compound  space group  functional  result
intermetallic RhPt₂Zn₄  I4/mmm, #139  GGA-PBEsol  second-order elastic constant C33 189.3 GPa; second-order elastic constant C44 92.65 GPa; Poisson's ratio (Voigt–Reuss–Hill average) 0.338
Sc₃AsS₂  P3̄m1, #164  GGA-PBEsol  second-order elastic constant C33 157.9 GPa; second-order elastic constant C44 84.76 GPa; Poisson's ratio (Voigt–Reuss–Hill average) 0.254; longitudinal wave speed c_L in a polycrystal 6.581 km s⁻¹; transverse elastic wave velocity in the polycrystal 3.779 km s⁻¹; Debye temperature Θ_D from the average sound velocity 477.2 K
intermetallic Mg₈Ag₆Sn  R3̄, #148  GGA-PBEsol  second-order elastic constant C33 112.7 GPa; second-order elastic constant C44 25.12 GPa; Poisson's ratio (Voigt–Reuss–Hill average) 0.317; longitudinal wave speed c_L in a polycrystal 4.232 km s⁻¹; transverse elastic wave velocity in the polycrystal 2.192 km s⁻¹; Debye temperature Θ_D from the average sound velocity 266.4 K
scandium indium nitride (Sc₇InN₈)  P4/mmm, #123  GGA-PBEsol  second-order elastic constant C33 385.3 GPa; second-order elastic constant C44 155.4 GPa; Poisson's ratio (Voigt–Reuss–Hill average) 0.206
cesium lead thallium chloride (CsPbTlCl₆)  P312, #149  GGA-PBEsol  second-order elastic constant C33 10.75 GPa; second-order elastic constant C44 5.61 GPa; Poisson's ratio (Voigt–Reuss–Hill average) 0.369; longitudinal wave speed c_L in a polycrystal 2.120 km s⁻¹; transverse elastic wave velocity in the polycrystal 0.966 km s⁻¹; Debye temperature Θ_D from the average sound velocity 97.65 K
zirconium selenide (Zr₅Se₄)  I4/m, #87  GGA-PBEsol  second-order elastic constant C33 153.5 GPa; second-order elastic constant C44 55.64 GPa; Poisson's ratio (Voigt–Reuss–Hill average) 0.296; longitudinal wave speed c_L in a polycrystal 4.538 km s⁻¹; transverse elastic wave velocity in the polycrystal 2.443 km s⁻¹; Debye temperature Θ_D from the average sound velocity 292.4 K
ZrTaAlC  P63mc  HSE12s  second-order elastic constant C33 288.4 GPa; second-order elastic constant C44 138.5 GPa; Poisson's ratio (Voigt–Reuss–Hill average) 0.206
intermetallic Sc₃Cu₂Al  P4/mmm, #123  GGA-PBEsol  second-order elastic constant C33 122.6 GPa; second-order elastic constant C44 65.66 GPa; Poisson's ratio (Voigt–Reuss–Hill average) 0.278; longitudinal wave speed c_L in a polycrystal 5.798 km s⁻¹; transverse elastic wave velocity in the polycrystal 3.215 km s⁻¹; Debye temperature Θ_D from the average sound velocity 412.0 K
intermetallic Nb₂CuAl₃  P6₃/mmc, #194  optB88-vdW  second-order elastic constant C33 295.3 GPa; second-order elastic constant C44 95.96 GPa; Poisson's ratio (Voigt–Reuss–Hill average) 0.220
intermetallic Y₃Ni₂CuAl₃  P6̄2m, #189  GGA-PBEsol  second-order elastic constant C33 128.8 GPa; second-order elastic constant C44 65.38 GPa; Poisson's ratio (Voigt–Reuss–Hill average) 0.317; longitudinal wave speed c_L in a polycrystal 5.255 km s⁻¹; transverse elastic wave velocity in the polycrystal 2.721 km s⁻¹; Debye temperature Θ_D from the average sound velocity 346.9 K
TiNbO4  I41md  GGA-PBEsol  second-order elastic constant C33 422.1 GPa; second-order elastic constant C44 88.32 GPa; Poisson's ratio (Voigt–Reuss–Hill average) 0.321; longitudinal wave speed c_L in a polycrystal 8.320 km s⁻¹; transverse elastic wave velocity in the polycrystal 4.276 km s⁻¹; Debye temperature Θ_D from the average sound velocity 640.2 K
intermetallic Ti₂Co₂In  P4/mbm, #127  GGA-PBEsol  second-order elastic constant C33 256.2 GPa; second-order elastic constant C44 62.71 GPa; Poisson's ratio (Voigt–Reuss–Hill average) 0.319; longitudinal wave speed c_L in a polycrystal 5.680 km s⁻¹; transverse elastic wave velocity in the polycrystal 2.926 km s⁻¹; Debye temperature Θ_D from the average sound velocity 403.2 K